LuPdCuCd (F-43m) / r2SCAN / mean Bader basin volume (Lu) 14.1 Å³ / mean Bader basin volume (Pd) 21.5 Å³ / mean Bader basin volume (Cu) 17.1 Å³ / mean Bader basin volume (Cd) 18.7 Å³
FrFeI3 (C2/c) / r²SCAN+U+rVV10 / mean Bader basin volume (Fr) 44.3 Å³ / mean Bader basin volume (Fe) 13.1 Å³ / mean Bader basin volume (I) 46.3 Å³
Mg<sub>2</sub>NCl (R-3m) / r2SCAN / mean Bader basin volume (Mg) 5.3 Å³ / mean Bader basin volume (N) 20.1 Å³ / mean Bader basin volume (Cl) 25.1 Å³
Sr<sub>2</sub>LaIr (P3m1) / r2SCAN / mean Bader basin volume (Sr) 42.6 Å³ / mean Bader basin volume (La) 37.5 Å³ / mean Bader basin volume (Ir) 41.5 Å³
K<sub>2</sub>(N<sub>3</sub>)Br (P4/mbm) / r2SCAN / mean Bader basin volume (K) 21.0 Å³ / mean Bader basin volume (N) 14.3 Å³ / mean Bader basin volume (Br) 43.5 Å³
CaCuAl (Pbcm) / r2SCAN / mean Bader basin volume (Ca) 15.1 Å³ / mean Bader basin volume (Cu) 25.8 Å³ / mean Bader basin volume (Al) 19.0 Å³
PdSbSe4 (C2/m) / r²SCAN+rVV10 / mean Bader basin volume (Pd) 15.5 Å³ / mean Bader basin volume (Sb) 19.0 Å³ / mean Bader basin volume (Se) 26.8 Å³
Ca<sub>8</sub>Mg (I4/mmm) / r2SCAN / mean Bader basin volume (Ca) 36.3 Å³ / mean Bader basin volume (Mg) 71.0 Å³
La2Cu2O2TeS (P4mm) / r2SCAN / mean Bader basin volume (La) 19.5 Å³ / mean Bader basin volume (Cu) 13.7 Å³ / mean Bader basin volume (O) 13.2 Å³ / mean Bader basin volume (Te) 33.5 Å³ / mean Bader basin volume (S) 23.1 Å³
Ba<sub>7</sub>SrAu<sub>3</sub> (Cm) / r²SCAN+rVV10 / mean Bader basin volume (Ba) 52.2 Å³ / mean Bader basin volume (Sr) 44.0 Å³ / mean Bader basin volume (Au) 49.8 Å³
LaRhGa<sub>2</sub>Al<sub>4</sub> (P4/mmm) / r2SCAN / mean Bader basin volume (La) 22.7 Å³ / mean Bader basin volume (Rh) 35.8 Å³ / mean Bader basin volume (Ga) 26.4 Å³ / mean Bader basin volume (Al) 9.5 Å³
V<sub>3</sub>OF<sub>11</sub> (P1) / r²SCAN+U+rVV10 / mean Bader basin volume (V) 6.6 Å³ / mean Bader basin volume (O) 14.1 Å³ / mean Bader basin volume (F) 13.6 Å³